First-principles data

Q: What does DFT (PBEsol) give for Ba2Bi2O5 (P4/mmm)?
A: The Hill-averaged shear modulus G_H is 41.18 GPa, the isotropic Young's modulus in the Voigt–Reuss–Hill (VRH) scheme is 106.5 GPa, the C11 is 213.7 GPa, the C12 is 61.73 GPa, the C13 is 28.67 GPa and the C33 is 136.4 GPa.

Task: estimate the SevenNet-l3i5 (machine-learned potential) result for BaSrInRh3O8 (R3m).
Answer: Hill-averaged shear modulus G_H 15.78 GPa, isotropic Young's modulus in the Voigt–Reuss–Hill (VRH) scheme 44.91 GPa, C11 159.2 GPa, C12 98.23 GPa, C13 55.73 GPa and C33 144.6 GPa

Task: estimate the GFN1-xTB (tight binding) result for trigonal Ga2AlP2As (P-3m1).
Answer: Hill-averaged shear modulus G_H 32.39 GPa, isotropic Young's modulus in the Voigt–Reuss–Hill (VRH) scheme 85.50 GPa, C11 124.7 GPa, C12 57.28 GPa, C13 58.14 GPa and C33 115.1 GPa

Q: What does MACE-MPA-0 (machine-learned potential) give for Ti5Cu3 (P4/mmm)?
A: The Hill-averaged shear modulus G_H is 45.71 GPa, the isotropic Young's modulus in the Voigt–Reuss–Hill (VRH) scheme is 123.1 GPa, the C11 is 176.6 GPa, the C12 is 93.64 GPa, the C13 is 125.9 GPa and the C33 is 169.8 GPa.

Task: estimate the PET-OMAD-S (machine-learned potential) result for rhombohedral NiCo3Si4 (R3).
Answer: Hill-averaged shear modulus G_H 109.5 GPa, isotropic Young's modulus in the Voigt–Reuss–Hill (VRH) scheme 282.2 GPa, C11 377.1 GPa, C12 145.5 GPa, C13 146.3 GPa and C33 369.3 GPa

Q: What does DFT (LDA) give for MgHfF6 (Fm-3m)?
A: The Hill-averaged shear modulus G_H is 41.64 GPa, the isotropic Young's modulus in the Voigt–Reuss–Hill (VRH) scheme is 108.4 GPa, the C11 is 227.7 GPa, the C12 is 22.54 GPa and the C44 is 20.39 GPa.

Q: What does MACE-MPA-0 (machine-learned potential) give for tetragonal Na2CdZrO4 (I-4)?
A: The Hill-averaged shear modulus G_H is 17.00 GPa, the isotropic Young's modulus in the Voigt–Reuss–Hill (VRH) scheme is 45.88 GPa, the C11 is 61.33 GPa, the C12 is 39.42 GPa, the C13 is 48.87 GPa and the C33 is 65.62 GPa.

Q: What does MACE-MPA-0 (machine-learned potential) give for orthorhombic HfTeH2 (Pmn21)?
A: The Hill-averaged shear modulus G_H is 56.10 GPa, the isotropic Young's modulus in the Voigt–Reuss–Hill (VRH) scheme is 133.9 GPa, the Hill-averaged Poisson ratio is 0.194, the polycrystalline longitudinal sound velocity is 4.029 km s⁻¹, the transverse sound velocity v_t of the polycrystalline aggregate is 2.483 km s⁻¹ and the Θ_D (elastic) is 337.9 K.

Q: What does SevenNet-l3i5 (machine-learned potential) give for cubic CdZrIrNi (F-43m)?
A: The Hill-averaged shear modulus G_H is 31.83 GPa, the isotropic Young's modulus in the Voigt–Reuss–Hill (VRH) scheme is 89.57 GPa, the C11 is 182.4 GPa, the C12 is 149.3 GPa, the C44 is 49.18 GPa and the Hill-averaged Poisson ratio is 0.407.

Task: estimate the DFT (r2SCAN) result for B1 CaSe.
Answer: Hill-averaged shear modulus G_H 36.14 GPa, isotropic Young's modulus in the Voigt–Reuss–Hill (VRH) scheme 88.07 GPa, C11 116.9 GPa, C12 19.78 GPa, C44 29.62 GPa and highest Gamma-point phonon wavenumber of the calculated cell 198.7 cm⁻¹

Task: estimate the DFT (PBEsol) result for Rb2SrSnTe4 (I-42m).
Answer: Hill-averaged shear modulus G_H 5.01 GPa, isotropic Young's modulus in the Voigt–Reuss–Hill (VRH) scheme 13.63 GPa, C11 29.53 GPa, C12 5.14 GPa and C13 9.59 GPa

Task: estimate the SevenNet-l3i5 (machine-learned potential) result for SrLa2ZrO6 (R3).
Answer: Hill-averaged shear modulus G_H 43.66 GPa, isotropic Young's modulus in the Voigt–Reuss–Hill (VRH) scheme 114.5 GPa, C11 198.0 GPa, C12 105.0 GPa, C13 61.78 GPa and C33 115.4 GPa